Computed values

[HSE06-D3(BJ)//r2SCAN+rVV10] bare alpha-Al2O3(0001), etch step *AlF2 + HF(g) → *AlF2-F + H (on 1 O) (HF splitting its H-F bond; once the site has reacted with 2 HF), cell area 1.37 nm² (remark: not checked against measurements): reaction energy (from the separated reactants to the product) = -3.27 eV
[DFT (r2SCAN)] non-crystalline In–Ga–Zn oxide with [In]:[Ga]:[Zn] = 5:1:3, In atom (bonded to 5 O; 3.27 Å from the defect) at interstitial H (charge +1; as a hydroxyl; nearest metals Zn at 2.6 Å, In at 2.8 Å, Zn at 2.8 Å, In at 2.9 Å and Ga at 3.0 Å) (remark: such values missed their lab check, which had only other elements; a learned potential made the glass; includes a lasting rearrangement of the glass): quadrupole coupling C_Q of ¹¹⁵In = -149 MHz, field-gradient asymmetry η = 0.84
[transition-state theory on PBEsol with r2SCAN+rVV10's prefactor] single Cu adatom on the Mo_0.75Au_0.25 top layer of Mo(110) (remark: not checked against measurements; the added element's arrangement is assumed; the prefactor is assumed, and may be tenfold off): rate per path of exchange with a surface atom (25 °C) = 170 s⁻¹, rate per path of exchange with a surface atom (100 °C) = 18000 s⁻¹, rate per path of exchange with a surface atom (250 °C) = 3.8e+06 s⁻¹, rate per path of exchange with a surface atom (400 °C) = 7.3e+07 s⁻¹
[CCSD(T)//ωB97X-D3(BJ)] gaseous WMe, name: methyltungsten (remark: not checked against measurements): vertical ionization energy = 7.45 eV, adiabatic ionization energy = 7.34 eV, vertical electron affinity = 0.92 eV, adiabatic electron affinity = 0.95 eV, anion vertical detachment energy = 0.93 eV
[transition-state theory on r2SCAN+rVV10] amorphous Si3N4 with 4.3 NH2 and 4.3 NH per nm², reaction RuO4 → RuO4* (in which the surface's Si-N bond parts) at a full inhibitor layer of CF3COOH (bound by CF3COOH + NH2* → C2O2F3* + NH3; 3.4 per nm²), less one molecule per cell,, 1.16 nm² cell, gas at 10 Pa (remark: not checked against measurements; a lower path may exist; a structure isn't fully relaxed; from a constrained structure, not a true saddle; its edge-sharing tetrahedra may be unusually reactive; one patch of a glass that a learned potential made; the slab has a lower form; with estimated vibrations): Arrhenius activation energy of the reaction from the adsorbed state (250 °C) = 4.66 eV, log10 of the prefactor of the reaction from the adsorbed state in s⁻¹ (250 °C) = 12.3, log10 of the rate constant of the reaction from the adsorbed state in s⁻¹ (250 °C) = -32.6, log10 of the reaction probability per collision (250 °C) = -43.2
[r2SCAN+rVV10] (NH2 + H)/AlN(10-10) (one Al-NH2 bond per top Al, one N-H bond per top N), C atom (in C4H10AlO; bonded to 3 H and C; one of 2 alike) of the adsorbed product of the step N-H* + AlMe2(OiPr) → N-AlMe(OiPr)* + CH4, adsorbate coverage of 1.08 per nm² (remark: the product may have lower forms): bond length C-H = 1.09 Å, bond length C-C = 1.52 Å, height above the adsorbate-free surface's top heavy atom = 2.3 Å
[r2SCAN-D4//ωB97X-D3(BJ)] abstraction SnCl2(g) + H(g) → SnCl(g) + HCl(g): reaction enthalpy at 298 K = -25.1 kJ/mol
[LAK on r2SCAN geometries] non-crystalline In–Ga–Zn oxide with [In]:[Ga]:[Zn] = 1:3:6, Zn atom (bonded to 4 O; 2.81 Å from the defect) at interstitial H (charge -1; as a hydroxyl; nearest metals Ga at 2.3 Å, Zn at 2.4 Å, Zn at 2.7 Å, Zn at 2.8 Å and In at 3.0 Å) (remark: such values missed their lab check; a learned potential made the glass; metals trap two of the electrons, and in HSE06 such forms are almost never as stable as charge +1): quadrupole coupling C_Q of ⁶⁷Zn = -31.1 MHz